Q: What does LAK on r²SCAN geometries give for a Zn atom (neighbours O at 1.90, 1.91 and 1.97 Å; H at 1.78 Å; nearest metal Zn at 2.78 Å; 1.78 Å from the defect) at an O vacancy holding one H (charge +1; as H on metal; the missing O was bonded to 1 In and 3 Zn; nearest metals Zn at 1.9 Å, In at 1.9 Å, Zn at 2.0 Å, Zn at 3.1 Å and Zn at 3.2 Å) in amorphous InGaZnO4 of low density (4.75 g/cm³) (remark: such values missed their lab check; a learned potential made the glass)?
A: The C_Q(⁶⁷Zn) is 25.7 MHz and the quadrupole asymmetry parameter η is 0.47.